{"compound": "amorphous InGaZnO4 of low density (5.24 g/cm³)", "system": "O atom (bonded to 2 Ga and 1 Zn; 3.43 Å from the defect) at an O vacancy (charge +2; the missing O was bonded to 1 Ga and 2 Zn; nearest metals Zn at 1.9 Å, Zn at 2.0 Å, Ga at 2.2 Å, Zn at 3.3 Å and Ga at 3.5 Å)", "method": "HSE06 on r2SCAN geometries", "remark": "such values missed their lab check; a learned potential made the glass", "¹⁷O NMR quadrupolar coupling parameter C_Q [MHz]": 4.27}